Q: What does ωB97M-V/SMD//B3LYP-D4 give for the second transition state in the aqueous cleavage of the Si-P bond of SiH2(OH)-PH2 (a cluster model of phosphorus-doped silicon) by F⁻ (3 further explicit waters, etchant at 1 mol/L, associative path; at this point: Si-P breaks)?
A: The Wiberg bond index (WBI) for the Si-P bond to the departing group is 0.21, the intrinsic atomic orbital (IAO) charge on the Si center is 1.38 e and the IAO charge on the leaving P is -0.61 e.